According to DD-PBE0 on HSE06 geometries, a Pb-for-Si substitution in beta-silicon nitride (space group P6_3/m) (charge -1, spin 1/2, about Cs symmetry, nucleus: Pb with 4 N at 2.12 to 2.15 Å, part of the defect and with the most spin) (remark: this charge is never the stable one; the isotropic part lacks core polarization) has an isotropic ²⁰⁷Pb hyperfine coupling a of 33812 MHz and an axial ²⁰⁷Pb hyperfine coupling b (A∥ = a + 2b) of -32.4 MHz.
At the transition-state theory on rev-vdW-DF2//r²SCAN+rVV10 level, the etch step CH3F(g) → CH3 (on 2 Cu) + F (on 2 Cu) (CH3F breaking its C-F bond) on bare copper (110) facet (1.08 nm² cell) (remark: not checked against measurements; its electronic state is in doubt) shows a log10 of the rate of crossing the barrier in s⁻¹ (from the gas at 1 Torr, per free site, 25 °C) of -13.0, a log10 of the rate of crossing the barrier in s⁻¹ (from the gas at 1 Torr, per free site, 250 °C) of -5.8, a log10 of the rate of crossing the barrier in s⁻¹ (from the gas at 1 Torr, per free site, 600 °C) of -1.6, a log10 of the rate constant of crossing the barrier in s⁻¹ (from the adsorbed state, 25 °C) of -5.8 and a log10 of the rate constant of crossing the barrier in s⁻¹ (from the adsorbed state, 250 °C) of 2.4.